DFT results

Crystal & Case & Functional & Remark & Isotropic ³³S hyperfine constant [MHz] & ³³S axial hyperfine coupling constant b (where A∥ = a + 2b) [MHz] \\
\hline
monoclinic HfO$_2$ & tantalum-sulfur pair (Ta$_{\mathrm{Hf}}$–S$_{\mathrm{O}}$), charge 0, spin 1/2, on the O site with 3 Hf at a mean 2.08 Å, about C1 symmetry, nucleus: S with 1 Ta at 2.32 Å, 2 Hf at 2.38 to 2.53 Å and 1 O at 2.66 Å, part of the defect, 2.32 Å from the atom with the most spin & PBEsol on HSE06 geometries & the isotropic part lacks core polarization & -5.71 & 1.30 \\